First-principles data

monoclinic IrPtCo₆Ni₂ [Pm] / PBEsol / net magnetic moment μ 1.22 Bohr magnetons per atom
Fe2BiSbO8 [Immm] / PBEsol (remark: not the ground state) / net magnetic moment μ 0.40 Bohr magnetons per atom
cubic La₃CrO [Pm3̄m] / r2SCAN / net magnetic moment μ 0.73 Bohr magnetons per atom
orthorhombic Eu₂SeS₃ [Imm2] / r2SCAN / net magnetic moment μ 2.00 Bohr magnetons per atom
hexagonal Fe₂Ge (101̄0) surface [P6̄2m], t_film = 5.7 Å / PBEsol / net magnetic moment μ 1.46 Bohr magnetons per atom
Hf2VTe6 [C2/m] / HSE06+D3(BJ) / net magnetic moment μ 0.20 Bohr magnetons per atom
CoNiCu4 [P3m1] / PBEsol / net magnetic moment μ 0.35 Bohr magnetons per atom
tetragonal Mn₄Co₃Ni (100) surface [I4/mmm], t_film = 10.0 Å / r2SCAN+rVV10 / net magnetic moment μ 2.45 Bohr magnetons per atom
hexagonal Mg₂FeGa₃ [P6₃/mmc] / r2SCAN / net magnetic moment μ 0.32 Bohr magnetons per atom
Cu3Au-type VPt₃ (311) surface, t_film = 4.7 Å / r2SCAN / net magnetic moment μ 0.34 Bohr magnetons per atom
Ru3RhCo3 [R3m] / PBEsol / net magnetic moment μ 0.53 Bohr magnetons per atom
tetragonal YFePdSi₂ (100) surface [I4̄m2], t_film = 5.9 Å / PBEsol (remark: doubtful) / net magnetic moment μ 0.11 Bohr magnetons per atom